Calculated properties

When La6O8Se (space group R-3) is calculated with r2SCAN, the atomic volume is 18.3 Å³ per atom. We ran r2SCAN on La3Rh2Au2Ge4 (space group Immm) and found that its atomic volume is 21.4 Å³ per atom. When orthorhombic Fr3BrF2 (space group Immm, orthorhombic) is calculated with r²SCAN+rVV10, the atomic volume is 36.3 Å³ per atom. We ran r²SCAN+rVV10 on rhombohedral Pu3MnNa4Se8 (space group R-3m, rhombohedral) and found that its atomic volume is 25.1 Å³ per atom. When tetragonal ordered NiIn0.5Al0.5 (space group P4/mmm, tetragonal) is calculated with r2SCAN, the atomic volume is 13.4 Å³ per atom. We ran r2SCAN on monoclinic InBeKF6 (space group P21/m, monoclinic) and found that its atomic volume is 12.2 Å³ per atom. We ran r2SCAN on orthorhombic RhEu2La (space group Cmcm, orthorhombic) and found that its atomic volume is 32.6 Å³ per atom. We ran r2SCAN on monoclinic Pu2YCa3N6 (space group C2/m, monoclinic) and found that its atomic volume is 14.8 Å³ per atom. When NaZn2GaSe4 (space group I-42m) is calculated with r²SCAN+rVV10, the atomic volume is 24.3 Å³ per atom. We ran r²SCAN+U on triclinic Ta4Mn2Zn3O16 (space group P1, triclinic) and found that its atomic volume is 11.5 Å³ per atom. We ran r²SCAN+rVV10 on monoclinic Au2CeK2Se4 (space group C2/m, monoclinic) and found that its atomic volume is 26.1 Å³ per atom. When rhombohedral SnMnTl2I6 (space group R3, rhombohedral) is calculated with r²SCAN+U+rVV10, the atomic volume is 40.0 Å³ per atom. When orthorhombic Ga5Rh2La (space group Immm, orthorhombic) is calculated with r2SCAN, the atomic volume is 18.2 Å³ per atom. When orthorhombic Pd8Sc2P (space group Immm, orthorhombic) is calculated with r2SCAN, the atomic volume is 15.7 Å³ per atom. When tetragonal RaCs2Br4 (space group I-42d, tetragonal) is calculated with r²SCAN+rVV10, the atomic volume is 39.3 Å³ per atom. We ran r²SCAN+rVV10 on orthorhombic HfLi2Fr2Po4 (space group C222, orthorhombic) and found that its atomic volume is 40.1 Å³ per atom. We ran r²SCAN+rVV10 on tetragonal AgCs5O2Te (space group P4/mmm, tetragonal) and found that its atomic volume is 38.0 Å³ per atom. We ran r²SCAN+rVV10 on C24H32FeN8O4 (space group P-1) and found that its atomic volume is 9.5 Å³ per atom. We ran r2SCAN on SrAu11Sn (space group C2/m) and found that its atomic volume is 19.9 Å³ per atom. We ran r²SCAN+U on monoclinic MnCaP4O12 (space group C2/c, monoclinic) and found that its atomic volume is 13.4 Å³ per atom. We ran r2SCAN on monoclinic VPd2Se4 (space group C2/m, monoclinic) and found that its atomic volume is 19.4 Å³ per atom. When Ba2NbS4 (space group I4/mmm) is calculated with r²SCAN+rVV10, the atomic volume is 25.9 Å³ per atom. When Ti3Zn (space group I4/mmm) is calculated with r2SCAN, the atomic volume is 16.2 Å³ per atom. When tetragonal Pt3MnSc2Si4 (space group P-4m2, tetragonal) is calculated with r2SCAN, the atomic volume is 16.0 Å³ per atom.